## ordered In0.75Ga0.25As0.25Sb0.75 in R3m, No. 160, (11-20) surface plane, thickness t = 4.5 Å
r²SCAN+D3(BJ) results
E_vac − E_VBM: 5.10 eV

## ordered Cd0.2Hg0.8S in Cm, No. 8, (010) surface plane, thickness t = 4.2 Å
DFT-HSE06 results
E_vac − E_VBM: 6.13 eV

## wurtzite CdSe in P63mc, No. 186, (10-10) surface plane, thickness t = 14.9 Å
vdW-DF2 results
E_vac − E_VBM: 5.96 eV
measured: CdSe (P63mc): ionisation energy = 6.65 eV

## CsNdS2 (cesium neodymium sulfide) in R-3m, No. 166, (11-20) surface plane, thickness t = 4.2 Å
r²SCAN+SOC results
E_vac − E_VBM: 4.81 eV